According to HSE06 with independent particles, LuBi2O4Br [P4/mmm] (wavelength: 589) has an absorption coefficient at 589 nm on HSE06's bands of 0 per μm and an electronic permittivity by independent particles on HSE06's bands of 4.99.